r²SCAN+U run on LaCu3FeTc3O12 in R-3 finished: energy lowering from the trial's own spin structure to the most stable one found, whether collinear or non-collinear = 8.2 meV per magnetic atom, energy lowering due to spin noncollinearity with the structure frozen = 6.6 meV per magnetic atom, spin-spin angle θ_ij of the nearest noncollinear pair = 55 °, energy gain of noncollinear order over the lowest collinear state = 8.2 meV per magnetic atom, noncoplanar stabilization energy relative to the most stable coplanar or collinear spin configuration = 0.0 meV per magnetic atom, energy gain of the most stable spin configuration, collinear or otherwise, over ferromagnetic alignment = 191 meV per magnetic atom
r²SCAN+rVV10 run on CrPS₄ in C2/m, No. 12 finished: energy lowering from the trial's own spin structure to the most stable one found, whether collinear or non-collinear = 0.0 meV per magnetic atom, energy lowering due to spin noncollinearity with the structure frozen = 0.0 meV per magnetic atom, energy gain of noncollinear order over the lowest collinear state = 0.0 meV per magnetic atom, noncoplanar stabilization energy relative to the most stable coplanar or collinear spin configuration = 0.0 meV per magnetic atom, energy gain of the most stable spin configuration, collinear or otherwise, over ferromagnetic alignment = 1 meV per magnetic atom, net magnetization μ₀M with unconstrained spin directions = 0.00 T
r²SCAN+U run on Zn₂WO₄ in P4₁22, No. 91 finished: energy lowering from the trial's own spin structure to the most stable one found, whether collinear or non-collinear = 0.0 meV per magnetic atom, energy lowering due to spin noncollinearity with the structure frozen = 0.0 meV per magnetic atom, energy gain of noncollinear order over the lowest collinear state = 0.0 meV per magnetic atom, noncoplanar stabilization energy relative to the most stable coplanar or collinear spin configuration = 0.0 meV per magnetic atom, energy gain of the most stable spin configuration, collinear or otherwise, over ferromagnetic alignment = 106 meV per magnetic atom, net magnetization μ₀M with unconstrained spin directions = 0.00 T
r²SCAN+U run on CuCd₃Os₄O₁₃F in Cm, No. 8 finished: energy lowering from the trial's own spin structure to the most stable one found, whether collinear or non-collinear = 10.5 meV per magnetic atom, energy lowering due to spin noncollinearity with the structure frozen = 14.4 meV per magnetic atom, energy gain of noncollinear order over the lowest collinear state = 0.0 meV per magnetic atom, noncoplanar stabilization energy relative to the most stable coplanar or collinear spin configuration = 0.0 meV per magnetic atom, net magnetization μ₀M with unconstrained spin directions = 0.00 T, m_net per magnetic atom (spins free to rotate) = 0.02 μ_B
r²SCAN+U run on AlW₃Mo₂O₁₂ in Cmmm, No. 65 finished: energy lowering from the trial's own spin structure to the most stable one found, whether collinear or non-collinear = 1.0 meV per magnetic atom, energy lowering due to spin noncollinearity with the structure frozen = 1.0 meV per magnetic atom, spin-spin angle θ_ij of the nearest noncollinear pair = 144 °, energy gain of noncollinear order over the lowest collinear state = 1.0 meV per magnetic atom, noncoplanar stabilization energy relative to the most stable coplanar or collinear spin configuration = 0.0 meV per magnetic atom, energy gain of the most stable spin configuration, collinear or otherwise, over ferromagnetic alignment = 8 meV per magnetic atom
DFT-r2SCAN run on La2Tc2O7 in Fd-3m finished: energy lowering from the trial's own spin structure to the most stable one found, whether collinear or non-collinear = 0.0 meV per magnetic atom, energy lowering due to spin noncollinearity with the structure frozen = 0.0 meV per magnetic atom, energy gain of noncollinear order over the lowest collinear state = 0.0 meV per magnetic atom, noncoplanar stabilization energy relative to the most stable coplanar or collinear spin configuration = 0.0 meV per magnetic atom, energy gain of the most stable spin configuration, collinear or otherwise, over ferromagnetic alignment = 71 meV per magnetic atom, net magnetization μ₀M with unconstrained spin directions = 0.00 T
r²SCAN+U run on KFe2OF5 in P4/mmm finished: energy lowering from the trial's own spin structure to the most stable one found, whether collinear or non-collinear = 0.0 meV per magnetic atom, energy lowering due to spin noncollinearity with the structure frozen = 0.0 meV per magnetic atom, energy gain of noncollinear order over the lowest collinear state = 0.0 meV per magnetic atom, noncoplanar stabilization energy relative to the most stable coplanar or collinear spin configuration = 0.0 meV per magnetic atom, energy gain of the most stable spin configuration, collinear or otherwise, over ferromagnetic alignment = 210 meV per magnetic atom, net magnetization μ₀M with unconstrained spin directions = 0.00 T
r²SCAN+U run on Fe₄O₅ in Cmcm, No. 63 finished: energy lowering from the trial's own spin structure to the most stable one found, whether collinear or non-collinear = 0.5 meV per magnetic atom, energy lowering due to spin noncollinearity with the structure frozen = 0.5 meV per magnetic atom, spin-spin angle θ_ij of the nearest noncollinear pair = 32 °, energy gain of noncollinear order over the lowest collinear state = 0.5 meV per magnetic atom, noncoplanar stabilization energy relative to the most stable coplanar or collinear spin configuration = 0.0 meV per magnetic atom, energy gain of the most stable spin configuration, collinear or otherwise, over ferromagnetic alignment = 93 meV per magnetic atom
r²SCAN+U run on Fe3O4 in Imma finished: energy lowering from the trial's own spin structure to the most stable one found, whether collinear or non-collinear = 0.0 meV per magnetic atom, energy lowering due to spin noncollinearity with the structure frozen = 0.0 meV per magnetic atom, energy gain of noncollinear order over the lowest collinear state = 0.0 meV per magnetic atom, noncoplanar stabilization energy relative to the most stable coplanar or collinear spin configuration = 0.0 meV per magnetic atom, net magnetization μ₀M with unconstrained spin directions = 0.62 T, m_net per magnetic atom (spins free to rotate) = 1.33 μ_B
DFT-r2SCAN run on Na3Li2Fe3Zr4O15 in P-62m finished: energy lowering from the trial's own spin structure to the most stable one found, whether collinear or non-collinear = 14.7 meV per magnetic atom, energy lowering due to spin noncollinearity with the structure frozen = 23.7 meV per magnetic atom, spin-spin angle θ_ij of the nearest noncollinear pair = 120 °, energy gain of noncollinear order over the lowest collinear state = 13.7 meV per magnetic atom, noncoplanar stabilization energy relative to the most stable coplanar or collinear spin configuration = 0.0 meV per magnetic atom, energy gain of the most stable spin configuration, collinear or otherwise, over ferromagnetic alignment = 345 meV per magnetic atom
r²SCAN+U run on CuFeO₂ in Amm2, No. 38 finished: energy lowering from the trial's own spin structure to the most stable one found, whether collinear or non-collinear = 4.9 meV per magnetic atom, energy lowering due to spin noncollinearity with the structure frozen = 4.0 meV per magnetic atom, spin-spin angle θ_ij of the nearest noncollinear pair = 120 °, energy gain of noncollinear order over the lowest collinear state = 4.9 meV per magnetic atom, noncoplanar stabilization energy relative to the most stable coplanar or collinear spin configuration = 0.0 meV per magnetic atom, energy gain of the most stable spin configuration, collinear or otherwise, over ferromagnetic alignment = 126 meV per magnetic atom
r²SCAN+rVV10 run on MnAl₃PS₄ in P3m1, No. 156 finished: energy lowering from the trial's own spin structure to the most stable one found, whether collinear or non-collinear = 22.6 meV per magnetic atom, energy lowering due to spin noncollinearity with the structure frozen = 27.1 meV per magnetic atom, spin-spin angle θ_ij of the nearest noncollinear pair = 120 °, energy gain of noncollinear order over the lowest collinear state = 22.6 meV per magnetic atom, noncoplanar stabilization energy relative to the most stable coplanar or collinear spin configuration = 0.0 meV per magnetic atom, energy gain of the most stable spin configuration, collinear or otherwise, over ferromagnetic alignment = 210 meV per magnetic atom
DFT-r2SCAN run on Ca₂Ru₃O₈ in C2/m, No. 12 finished: energy lowering from the trial's own spin structure to the most stable one found, whether collinear or non-collinear = 0.0 meV per magnetic atom, energy lowering due to spin noncollinearity with the structure frozen = 0.0 meV per magnetic atom, energy gain of noncollinear order over the lowest collinear state = 0.0 meV per magnetic atom, noncoplanar stabilization energy relative to the most stable coplanar or collinear spin configuration = 0.0 meV per magnetic atom, energy gain of the most stable spin configuration, collinear or otherwise, over ferromagnetic alignment = 54 meV per magnetic atom, net magnetization μ₀M with unconstrained spin directions = 0.00 T
DFT-r2SCAN run on Na₄Sr₄Ti₃GeRu₄O₂₄ in P4̄3m, No. 215 finished: energy lowering from the trial's own spin structure to the most stable one found, whether collinear or non-collinear = 52.6 meV per magnetic atom, energy lowering due to spin noncollinearity with the structure frozen = 15.7 meV per magnetic atom, energy gain of noncollinear order over the lowest collinear state = 0.0 meV per magnetic atom, noncoplanar stabilization energy relative to the most stable coplanar or collinear spin configuration = 0.0 meV per magnetic atom, energy gain of the most stable spin configuration, collinear or otherwise, over ferromagnetic alignment = 189 meV per magnetic atom, net magnetization μ₀M with unconstrained spin directions = 0.00 T
r²SCAN+U run on Cu₄FeGa₃Rh₂O₁₁ in P3m1, No. 156 finished: energy lowering from the trial's own spin structure to the most stable one found, whether collinear or non-collinear = 23.4 meV per magnetic atom, energy lowering due to spin noncollinearity with the structure frozen = 27.9 meV per magnetic atom, spin-spin angle θ_ij of the nearest noncollinear pair = 120 °, energy gain of noncollinear order over the lowest collinear state = 23.4 meV per magnetic atom, noncoplanar stabilization energy relative to the most stable coplanar or collinear spin configuration = 0.0 meV per magnetic atom, net magnetization μ₀M with unconstrained spin directions = 0.00 T
r²SCAN+U run on CuMnSc2O5 in P-6m2 finished: energy lowering from the trial's own spin structure to the most stable one found, whether collinear or non-collinear = 11.0 meV per magnetic atom, energy lowering due to spin noncollinearity with the structure frozen = 11.1 meV per magnetic atom, spin-spin angle θ_ij of the nearest noncollinear pair = 120 °, energy gain of noncollinear order over the lowest collinear state = 10.9 meV per magnetic atom, noncoplanar stabilization energy relative to the most stable coplanar or collinear spin configuration = 0.0 meV per magnetic atom, net magnetization μ₀M with unconstrained spin directions = 0.00 T
r²SCAN+U run on Cu₃MnGa₂Rh₂O₉ in P6̄m2, No. 187 finished: energy lowering from the trial's own spin structure to the most stable one found, whether collinear or non-collinear = 15.7 meV per magnetic atom, energy lowering due to spin noncollinearity with the structure frozen = 25.1 meV per magnetic atom, spin-spin angle θ_ij of the nearest noncollinear pair = 120 °, energy gain of noncollinear order over the lowest collinear state = 15.7 meV per magnetic atom, noncoplanar stabilization energy relative to the most stable coplanar or collinear spin configuration = 0.0 meV per magnetic atom, net magnetization μ₀M with unconstrained spin directions = 0.00 T
DFT-r2SCAN run on Li5Nb6O18 in P1 finished: energy lowering from the trial's own spin structure to the most stable one found, whether collinear or non-collinear = 0.0 meV per magnetic atom, energy lowering due to spin noncollinearity with the structure frozen = 0.0 meV per magnetic atom, energy gain of noncollinear order over the lowest collinear state = 0.0 meV per magnetic atom, noncoplanar stabilization energy relative to the most stable coplanar or collinear spin configuration = 0.0 meV per magnetic atom, energy gain of the most stable spin configuration, collinear or otherwise, over ferromagnetic alignment = 0.0 meV per magnetic atom, net magnetization μ₀M with unconstrained spin directions = 0.04 T
r²SCAN+U run on Li8Mn3Sn4O15 in C2/m finished: energy lowering from the trial's own spin structure to the most stable one found, whether collinear or non-collinear = 0.0 meV per magnetic atom, energy lowering due to spin noncollinearity with the structure frozen = 0.0 meV per magnetic atom, energy gain of noncollinear order over the lowest collinear state = 0.0 meV per magnetic atom, noncoplanar stabilization energy relative to the most stable coplanar or collinear spin configuration = 0.0 meV per magnetic atom, energy gain of the most stable spin configuration, collinear or otherwise, over ferromagnetic alignment = 22 meV per magnetic atom, net magnetization μ₀M with unconstrained spin directions = 0.00 T